PBEsol gives TaV5W6 [Immm] a bulk modulus of 262 GPa. HSE06 predicts that the (11-20) surface of Ru5Ni2 [R-3m] (5.3 Å film) has a work function of 4.58 eV. r2SCAN+D4 gives a 2D sheet of monoclinic InGa₃TeSe₃ [Cm] (1 layer) (remark: doubtful) an electron affinity of 4.00 eV. r2SCAN predicts that a (110) slab of tetragonal Ta₂Ir₂AlSb [I-42d] (6.4 Å film) has a work function of 4.38 eV.